one-shot HSE06 on r²SCAN+rVV10 orbitals and geometries predicts that a vacuum-separated HfO2 (010) slab containing 6 cation planes and constructed from the non-centrosymmetric orthorhombic structure (space group Pca2_1) (polar axis along [001], (2×1) surface cell, no adsorbates) (remark: this method missed its lab check; the k-mesh can miss a band edge) has an ionisation potential from the bulk valence band maximum at the higher-vacuum-level face of 9.34 eV and an IE from the bulk valence band edge (lower-E_vac face) of 9.31 eV. HSE06 on r²SCAN+rVV10 geometries gives a free-standing (001) film of 4 cation layers cut from polar orthorhombic (Pca21) ZrO2 (polar axis c, with 1 × (OH⁻ added on the positive face and H⁺ added on the negative face) per 27 Å² cell) (remark: not checked against measurements; sensitive to the arrangement of H; the k-mesh can miss a band edge) an ionisation energy E_I on the P+ side of 7.11 eV, an ionization potential (IP) of the negative polar face of 7.17 eV, an electron affinity of the positive polar surface of 2.35 eV, a depth of the conduction band minimum below the vacuum level of the negative polar face of 2.41 eV and a computed band gap (counting any surface states) of 4.76 eV. r²SCAN+rVV10 gives an antipolar Pbca Hf0.5Zr0.5O2 (100) slab in vacuum (8 cation layers) (indexing cell: 10.0 × 5.2 × 5.1 Å, cation order: alternating Hf/Zr planes, adsorbates: none) (remark: not checked against measurements; the k-mesh can miss a band edge) an ionisation energy (mean of both faces) of 7.40 eV, a mean electron affinity of the two faces of 3.28 eV and a computed band gap (counting any surface states) of 4.12 eV.